{"compound": "Al4CuRu3", "space_group": "P4/mmm", "method": "HSE06", "density of states within about 0.4 eV of the Fermi level [states/eV per atom]": 0.236, "shear modulus (Hill average) [GPa]": 114.7, "Young's modulus (Hill average) [GPa]": 287.3, "elastic constant C11 [GPa]": 364.6, "elastic constant C12 [GPa]": 105.5, "elastic constant C13 [GPa]": 121.6}
{"compound": "ZnPd4Ca2Sb3", "space_group": "P-4m2", "method": "r2SCAN", "lattice constant a [Å]": 4.492, "lattice constant c [Å]": 10.64}
{"compound": "Ruddlesden-Popper Ni2K3F7", "experimental value": "a = 4.015, c = 21.073 Å (Sr3Ti2O7 type)", "method": "r2SCAN", "remark": "not the ground state", "lattice constant a [Å]": 4.009, "lattice constant c [Å]": 21.00}
{"compound": "Ru17Zr", "space_group": "P-6m2", "system": "dopants far apart", "method": "MS2", "density of states within about 0.4 eV of the Fermi level [states/eV per atom]": 0.868}
{"compound": "Hg2Cd3ZnO6", "space_group": "Cm", "method": "MACE-MPA-0 (machine-learned potential)", "highest zone-centre vibration of the computed cell [cm⁻¹]": 629.5}
{"compound": "Mo4W3Ta", "space_group": "Pmmm", "system": "neutral Ta monovacancy, 32-site supercell", "method": "HSE06", "density of states within about 0.4 eV of the Fermi level [states/eV per atom]": 0.444}
{"compound": "Pd4YSb2", "space_group": "P42/mnm", "system": "(001) surface plane, thickness t = 8.6 Å", "method": "r2SCAN", "density of states within about 0.2 eV of the Fermi level [states/eV per atom]": 0.617}
{"compound": "Ru2MoZr3Si3", "space_group": "Amm2", "method": "PBEsol", "formation energy [eV/atom]": -0.92}
{"compound": "Sc10In3Te3", "space_group": "P-62m", "system": "neutral Sc vacancy (next to 3 In, 2 Sc and 3 Te), 32-atom cell, from the pure elements", "method": "r2SCAN+rVV10", "formation energy [eV]": 1.37}
{"compound": "Ga5InSe2S4", "space_group": "Cm", "system": "Se-site Br (site 2 of 2), 1/6 substitution", "method": "HSE06+D3(BJ)", "theoretical widest gap near the Fermi level [eV]": 1.947, "theoretical gap between filled and empty levels [eV]": 0.000}
{"compound": "GeSi7", "space_group": "C2/m", "method": "GFN1-xTB (tight binding)", "remark": "doubtful", "density of states within about 0.4 eV of the Fermi level [states/eV per atom]": 0.732}
{"compound": "Ru12Nb3Ta", "space_group": "Im-3m", "method": "optB88-vdW", "remark": "doubtful: it includes the strain energy of another functional's geometry", "formation energy [eV/atom]": -0.15}
{"compound": "CaGeO3 perovskite", "space_group": "Pnma", "system": "Ge-site Sn, 1/8 substitution", "method": "LDA", "remark": "doubtful: it includes the strain energy of another functional's geometry", "substitution energy [eV]": 0.53}
{"compound": "Au4Y3LaGe4", "space_group": "C2/m", "method": "HSE06", "remark": "doubtful: it includes the strain energy of another functional's geometry", "energy of mixing from LaAuGe and YAuGe in the P63/mmc structure [meV/atom]": 2.090}
{"compound": "AlNiRuNb", "space_group": "F-43m", "system": "(110) surface plane, thickness t = 8.6 Å", "method": "HISS", "theoretical band gap [eV]": 0.00}
{"compound": "Pb2SSe", "space_group": "I41/amd", "system": "(110) surface plane, thickness t = 10.6 Å", "method": "optB88-vdW", "electron affinity [eV]": 4.43}
{"compound": "IrLaGe", "space_group": "P213", "system": "(001) surface plane, thickness t = 12.9 Å", "method": "PBEsol", "density of states within about 0.2 eV of the Fermi level [states/eV per atom]": 0.545}
{"compound": "Cr2WTiN2", "space_group": "P4mm", "system": "(110) surface plane, thickness t = 6.2 Å", "method": "HSE12+SOC", "remark": "doubtful: it includes the strain energy of another functional's geometry", "surface energy [J/m2]": 2.38}
{"compound": "NbRu3Ge2", "space_group": "P4/mmm", "method": "r2SCAN+SOC", "density of states within about 0.2 eV of the Fermi level [states/eV per atom]": 0.551}
{"compound": "Ga3In3N4As2", "space_group": "Cm", "system": "neutral antisite Ga on the In sublattice (next to 1 N), 36-atom cell, chemical potentials of the pure elements", "method": "r2SCAN+D4", "formation energy [eV]": -0.97}
{"compound": "GaCuCl2I2", "space_group": "P1", "system": "neutral Cu monovacancy, 36-site supercell", "method": "HSE06", "theoretical widest gap near the Fermi level [eV]": 3.367, "theoretical gap between filled and empty levels [eV]": 0.128, "largest spin moment on one atom [μB]": 0.257}
{"compound": "L21 GaCo2Fe", "system": "(110) surface plane, thickness t = 8.0 Å", "method": "PBEsol", "surface energy [J/m2]": 2.38}
{"compound": "TaFr2Cl6", "space_group": "Fm-3m", "system": "Cl-site S, 1/24 substitution", "method": "r2SCAN+SOC", "substitution energy [eV]": 0.24}
{"compound": "AgMgBa", "space_group": "Pnma", "system": "(001) surface plane, thickness t = 13.5 Å", "method": "r2SCAN", "surface energy [J/m2]": 0.55}
{"compound": "Mg2MnCl6", "system": "sheet", "method": "r2SCAN+rVV10", "electron affinity [eV]": 3.76}
{"compound": "TiSc4Sb5", "space_group": "I4/mmm", "method": "HSE06", "density of states within about 0.2 eV of the Fermi level [states/eV per atom]": 0.275}
{"compound": "AuCo2Zr3", "space_group": "P4/mmm", "method": "LDA", "remark": "doubtful: the cells may be in different spin or electronic states, so their differences needn't come from the stated change", "density of states within about 0.4 eV of the Fermi level [states/eV per atom]": 1.064}
{"compound": "GaAlBi2", "space_group": "R3m", "system": "neutral Bi vacancy (next to 3 Al and 1 Ga), 28-atom cell, from the pure elements", "method": "r2SCAN", "formation energy [eV]": 2.81}
{"compound": "Al3Ni4Co", "space_group": "Cmmm", "method": "PBEsol", "formation energy [eV/atom]": -0.53}
{"compound": "Ru2Mo4NbTi", "space_group": "R-3m", "system": "(11-20) surface plane, thickness t = 11.0 Å", "method": "HISS", "remark": "doubtful: it includes the strain energy of another functional's geometry", "surface energy [J/m2]": 2.80}
{"compound": "ZnAgBa4", "space_group": "P4/mmm", "system": "Zn-site Mg, 1/4 substitution", "method": "r2SCAN+SOC", "remark": "doubtful: it includes the strain energy of another functional's geometry", "substitution energy [eV]": 0.48}
{"compound": "AlSr2BaO4F", "space_group": "I4/mcm", "system": "Sr-site Bi, 1/8 substitution", "method": "HSE06", "theoretical widest gap near the Fermi level [eV]": 2.655, "theoretical gap between filled and empty levels [eV]": 1.741, "net spin moment of the cell [μB]": 1}